Computed values

Ca$_{4}$Po$_{3}$Te (Pm-3m, cubic); DFT (LDA); average volume per atom 31.9 Å3/atom
Ti$_{5}$Co (P4/mmm, tetragonal); DFT-HSE06; average volume per atom 16.1 Å3/atom